First-principles data

Q: What does r2SCAN with independent particles and HSE06's gap, where absorption reaches 1 per μm give for Cd4P2Se (space group P42/nmc, No. 137) (gap: HSE06, wavelength: 589, thickness: 500)?
A: The threshold energy hν for an absorption coefficient of 1 per micron is 0.79 eV.

Q: What does an independent-particle absorption spectrum (r2SCAN, shifted to HSE06's gap) give for K2Ti2O5 (space group C2/m, No. 12)?
A: The threshold energy hν for an absorption coefficient of 1 per micron is 5.10 eV, the IPA optical dielectric constant is 3.34, the V_d is 32.5, the polarization anisotropy of the absorption onset is 0.59 eV, the α at λ = 240 nm is 1.80 per μm and the calculated offset of the absorption edge above E_g is 0.05 eV.

Task: estimate the r2SCAN+rVV10 with independent particles and HSE06's gap, where absorption reaches 1 per μm result for C3N4 (space group P-6m2) (remark: 0.44 eV above the gap).
Answer: threshold energy hν for an absorption coefficient of 1 per micron 3.29 eV

Q: What does r2SCAN with independent particles and HSE06's gap, where absorption reaches 1 per μm give for Nb2O5 (space group P41212, No. 92) (remark: by direct transitions alone, 0.99 eV above the indirect gap)?
A: The threshold energy hν for an absorption coefficient of 1 per micron is 4.61 eV.

Q: What does r2SCAN+rVV10 with independent particles and HSE06's gap, where absorption reaches 1 per μm give for CsBr2Cl (space group P2/m, No. 10) (gap: HSE06, wavelength: 589, thickness: 500) (remark: by direct transitions alone, 0.22 eV above the indirect gap)?
A: The threshold energy hν for an absorption coefficient of 1 per micron is 3.32 eV.

Q: What does r2SCAN with independent particles and HSE06's gap, where absorption reaches 1 per μm give for Sn2OF2 (space group C2/m, No. 12) (remark: by direct transitions alone, 0.12 eV above the indirect gap)?
A: The threshold energy hν for an absorption coefficient of 1 per micron is 3.50 eV.

Task: estimate the r2SCAN with independent particles and HSE06's gap, where absorption reaches 1 per μm result for ScIn3Br6 (space group R-3) (gap: HSE06, wavelength: 589, thickness: 500) (remark: by direct transitions alone, 0.31 eV above the indirect gap).
Answer: threshold energy hν for an absorption coefficient of 1 per micron 3.13 eV

Q: What does r2SCAN with independent particles and HSE06's gap, where absorption reaches 1 per μm give for Zn6Ge3Se5S7 (space group P2221, No. 17)?
A: The threshold energy hν for an absorption coefficient of 1 per micron is 2.60 eV.

Q: What does r2SCAN+rVV10 with independent particles and HSE06's gap, where absorption reaches 1 per μm give for ScAlNb2N4 (space group P-3m1, No. 164) (remark: by direct transitions alone, 0.09 eV above the indirect gap)?
A: The threshold energy hν for an absorption coefficient of 1 per micron is 1.02 eV.

Task: estimate the r2SCAN+rVV10 with independent particles and HSE06's gap, where absorption reaches 1 per μm result for α-CsSnBr3.
Answer: threshold energy hν for an absorption coefficient of 1 per micron 0.72 eV

Task: estimate the r2SCAN with independent particles and r2SCAN's gap, where absorption reaches 1 per μm result for MgGeAs2 (space group I-42d, No. 122).
Answer: threshold energy hν for an absorption coefficient of 1 per micron 1.41 eV

Task: estimate the an independent-particle absorption spectrum (r2SCAN+D4, shifted to HSE06's gap) result for W2O5Cl2 (space group Cmm2, No. 35) (remark: by direct transitions alone, 0.06 eV above the indirect gap).
Answer: threshold energy hν for an absorption coefficient of 1 per micron 2.67 eV

Q: What does r2SCAN with independent particles and HSE06's gap, where absorption reaches 1 per μm give for Ca3Al2N4 (space group P21/c, No. 14) (remark: by direct transitions alone, 0.29 eV above the indirect gap)?
A: The threshold energy hν for an absorption coefficient of 1 per micron is 3.72 eV.

Task: estimate the r2SCAN+rVV10 with independent particles and r2SCAN+rVV10's gap, where absorption reaches 1 per μm result for demicheleite-(I) (BiSI).
Answer: threshold energy hν for an absorption coefficient of 1 per micron 2.10 eV

Task: estimate the r2SCAN with independent particles and HSE06's gap, where absorption reaches 1 per μm result for MgTa2O3N2 (space group Cmcm, No. 63) (remark: by direct transitions alone, 0.19 eV above the indirect gap).
Answer: threshold energy hν for an absorption coefficient of 1 per micron 3.35 eV

Q: What does r2SCAN+rVV10 with independent particles and HSE06's gap, where absorption reaches 1 per μm give for TaSe2Br2 (space group C2/m, No. 12) (remark: by direct transitions alone, 0.15 eV above the indirect gap)?
A: The threshold energy hν for an absorption coefficient of 1 per micron is 1.56 eV.

Task: estimate the r2SCAN with independent particles and r2SCAN's gap, where absorption reaches 1 per μm result for CaNb2WSe6 (space group P-62m, No. 189) (gap: own, wavelength: 589, thickness: 500) (remark: by direct transitions alone, 0.18 eV above the indirect gap).
Answer: threshold energy hν for an absorption coefficient of 1 per micron 1.28 eV

Task: estimate the PBE with independent particles and HSE06's gap, where absorption reaches 1 per μm result for ordered KI0.5Cl1.5 (space group R-3m, No. 166) (gap: HSE06, wavelength: 589, thickness: 500).
Answer: threshold energy hν for an absorption coefficient of 1 per micron 4.57 eV

Q: What does r2SCAN with independent particles and HSE06's gap, where absorption reaches 1 per μm give for SnWO4 (space group P21/c, No. 14) (remark: by direct transitions alone, 0.06 eV above the indirect gap)?
A: The threshold energy hν for an absorption coefficient of 1 per micron is 3.20 eV.

Task: estimate the r2SCAN+rVV10 with independent particles and HSE06's gap, where absorption reaches 1 per μm result for LiCaP (space group P4/nmm, No. 129) (remark: by direct transitions alone, 0.07 eV above the indirect gap).
Answer: threshold energy hν for an absorption coefficient of 1 per micron 1.85 eV

Q: What does r2SCAN+rVV10 with independent particles and r2SCAN+rVV10's gap, where absorption reaches 1 per μm give for InGa2Al2Sb5 (space group R3m, No. 160)?
A: The threshold energy hν for an absorption coefficient of 1 per micron is 0.90 eV.

Q: What does r2SCAN with independent particles and r2SCAN's gap, where absorption reaches 1 per μm give for BaNb2WSe6 (space group P-6, No. 174) (gap: own, wavelength: 589, thickness: 500)?
A: The threshold energy hν for an absorption coefficient of 1 per micron is 1.25 eV.

Task: estimate the r2SCAN+rVV10 with independent particles and r2SCAN+rVV10's gap, where absorption reaches 1 per μm result for GeTe (space group Pmc21, No. 26) (remark: by direct transitions alone, 0.19 eV above the indirect gap).
Answer: threshold energy hν for an absorption coefficient of 1 per micron 0.56 eV

Task: estimate the r2SCAN+rVV10 with independent particles and r2SCAN+rVV10's gap, where absorption reaches 1 per μm result for demicheleite-(Cl) (BiSCl) (remark: by direct transitions alone, 0.24 eV above the indirect gap).
Answer: threshold energy hν for an absorption coefficient of 1 per micron 2.31 eV

Q: What does an independent-particle absorption spectrum (r2SCAN, shifted to HSE06's gap) give for CaThV2O8 (space group I-4m2, No. 119)?
A: The threshold energy hν for an absorption coefficient of 1 per micron is 4.77 eV, the IPA optical dielectric constant is 4.07, the independent-particle birefringence Δn in the long-wavelength limit is 0.168, the zero-frequency IPA refractive index n(0) is 2.02, the optical birefringence at λ = 589 nm (provided ħω is below the direct bandgap) is 0.182 and the real part of the refractive index at 589 nm (provided the direct gap exceeds the photon energy) is 2.07.

Q: What does r2SCAN+rVV10 with independent particles and HSE06's gap, where absorption reaches 1 per μm give for In2HfBr6 (space group P-3, No. 147) (remark: by direct transitions alone, 0.39 eV above the indirect gap)?
A: The threshold energy hν for an absorption coefficient of 1 per micron is 3.48 eV.

Q: What does r2SCAN+rVV10 with independent particles and HSE06's gap, where absorption reaches 1 per μm give for InBr3 (space group C2/m, No. 12) (remark: by direct transitions alone, 0.18 eV above the indirect gap)?
A: The threshold energy hν for an absorption coefficient of 1 per micron is 3.86 eV.

Task: estimate the an independent-particle absorption spectrum (r2SCAN, shifted to HSE06's gap) result for ThO2 (space group Fm-3m) (remark: by direct transitions alone, 0.23 eV above the indirect gap).
Answer: threshold energy hν for an absorption coefficient of 1 per micron 6.35 eV

Q: What does r2SCAN+rVV10 with independent particles and HSE06's gap, where absorption reaches 1 per μm give for Cs2CrCl6 (space group I4/mmm, No. 139) (gap: HSE06, wavelength: 589, thickness: 500)?
A: The threshold energy hν for an absorption coefficient of 1 per micron is 1.62 eV.

Q: What does r2SCAN+rVV10 with independent particles and HSE06's gap, where absorption reaches 1 per μm give for YOBr3 (space group P21, No. 4) (remark: by direct transitions alone, 0.29 eV above the indirect gap)?
A: The threshold energy hν for an absorption coefficient of 1 per micron is 3.16 eV.

Task: estimate the r2SCAN+rVV10 with independent particles and HSE06's gap, where absorption reaches 1 per μm result for SiCN (space group Pbcn, No. 60) (remark: by direct transitions alone, 0.02 eV above the indirect gap).
Answer: threshold energy hν for an absorption coefficient of 1 per micron 1.88 eV

Task: estimate the r2SCAN+rVV10 with independent particles and HSE06's gap, where absorption reaches 1 per μm result for W3Se2S4 (space group P-62m, No. 189) (remark: by direct transitions alone, 0.42 eV above the indirect gap).
Answer: threshold energy hν for an absorption coefficient of 1 per micron 2.26 eV